Within DFT-PBEsol, a slab model of the (001) surface of titanium zinc oxide (Ti₃Zn₂O) (thickness: approx. 8 Å, indexing: ordered cell, substitution: Zr for outermost Ti) is found to have a work function of 3.4 eV.
Within HSEsol, the Sr-Pt-Pd-Ga compound Sr₂Pt₄PdGa₃ in #115 is found to have a density of states within about 0.4 eV of the Fermi level of 0.357 states/eV per atom.
the Cr-Al compound Cr₄Al in #87 was studied in DFT (LDA) (remark: doubtful: it includes the strain energy of another functional's geometry), where its formation energy equals -0.1 eV/atom.
Within r²SCAN+SOC, the Ba-Au-Ga compound BaAu₂Ga₂ in #129 is found to have a density of states within about 0.4 eV of the Fermi level of 0.511 states/eV per atom.
Within r²SCAN+rVV10, a neutral O vacancy (next to 2 Hf and 1 Ti) in HfTi2SiO8 in P2/m (48-atom cell) is found to have a net spin moment of the cell of 0.008 μB and a largest spin moment on one atom of 0.271 μB.
The (1 0 0) facet of Ca-Mg-In compound Ca₃Mg₂In₂ in #71 (9.3 Å slab) was studied in BLYP, where its work function equals 1.7 eV.
Ga_Al (site 4 of 4) in Al₄N₂PAs in #160 (1-in-16 replacement) was studied in DFT-PBEsol, where its density of states within about 0.4 eV of the Fermi level equals 0.124 states/eV per atom.
Within HSEsol, the (0 0 1) facet of nickel tantalum oxide (NiTa₂O₆) in #136 (13.5 Å slab) is found to have a largest spin moment on one atom of 1.751 μB.
Within OFR2, the Sr-Ca-Cd-Al compound Sr₄CaCdAl₁₄ in #121 (remark: doubtful: it includes the strain energy of another functional's geometry) is found to have an energy of mixing from Sr2CaAl7 and Sr2CdAl7 in the P-4m2 structure of 12.10 meV/atom.
In₂SiS₃ in #2 was studied in MS0, where its theoretical smallest direct gap equals 2.051 eV.
the Ta-Nb-Cr compound Ta₁₁NbCr₄ in #221 was studied in PET-OMat-S (machine-learned potential), where its transverse speed of sound in a polycrystal equals 1.483 km/s and its elastic Debye temperature equals 196.5 K.
Within GW (G0W0 from PBEsol), neutral Si_Ge (site 2 of 5) in SiGe₅N₈ in #6 (simulation box of 28 atoms) is found to have a theoretical widest gap near the Fermi level of 4.189 eV and a theoretical gap between filled and empty levels of 4.189 eV.
Within DFT-PBEsol, Be_In in rock-salt InTe (1-in-16 replacement) is found to have a density of states within about 0.4 eV of the Fermi level of 0.410 states/eV per atom.
Zr_Hf (site 1 of 3) in Hf₅C₄N in #12 (1-in-15 replacement) was studied in SCAN+rVV10, where its density of states within about 0.4 eV of the Fermi level equals 0.143 states/eV per atom.
the La-Ir-Ni compound LaIrNi₂ in #160 was studied in DFT-PBEsol (remark: without LO-TO splitting), where its highest zone-center phonon equals 260 cm-1.
The (1 0 1) facet of Hf-Zn-Ga compound Hf₄ZnGa in #124 (8.1 Å slab) was studied in rev-vdW-DF2, where its work function equals 3.9 eV.
Cd_In in L21 TmPd₂In (doped with 12.5% cadmium) was studied in DFT-PBEsol, where its density of states within about 0.4 eV of the Fermi level equals 2.078 states/eV per atom, its spin polarisation near the Fermi level equals -75.78 %, its net spin moment of the cell equals 11.7 μB and its largest spin moment on one atom equals 1.456 μB.
Within r²SCAN+D3(BJ), iridium tin selenide (IrSnSe₄) in #12 is found to have a mean spacing of the layers of 5.622 Å.
Within HISS, iridium nickel oxide (Ir₂NiO₆) in #136 is found to have a density of states within about 0.4 eV of the Fermi level of 0.173 states/eV per atom, a spin polarisation near the Fermi level of 76.54 % and a largest spin moment on one atom of 1.693 μB.
Within DFT-PBEsol, neutral Pt_P in barium platinum phosphide (BaPt₂P) in #141 (simulation box of 32 atoms) is found to have a density of states within about 0.4 eV of the Fermi level of 0.350 states/eV per atom.
Within DFT-PBEsol, cerium nickel phosphide (CeNi₂P₂) in #139 is found to have a lattice constant a of 3.885 Å, a lattice constant c of 9.356 Å, a density of 7.513 g/cm³, a mean distance to the nearest neighbour of 2.410 Å and a shortest distance between two atoms of 2.266 Å.
potassium gadolinium telluride (KGdTe₂) in #166 was studied in DFT-PBEsol, where its largest spin moment on one atom equals 6.954 μB.
Within SCAN+rVV10, the (100) surface of SrMnSb2 in P4/nmm (6.5 Å film) (remark: not the ground state) is found to have a work function of 3.5 eV.
Mg3Lu4Co2 in P2/m was studied in DFT-r2SCAN, where its volume equals 22 Å³/atom.